According to PBE0-D3(BJ), the gas-phase reaction Cr(nacnac)3 → Cr(nacnac)2 + nacnac (nacnac: N,N'-dimethyl-2,4-pentanediiminato) has a r(Cr-N), leaving ligand, reactant geometry of 2.119 Å, a summed Wiberg-Mayer bond order to the departing ligand of 0.79, an atoms-in-molecules (AIM) charge on the leaving ligand in the reactant of -0.61 e and an electronic dissociation energy to unrelaxed fragments of 463 kJ/mol.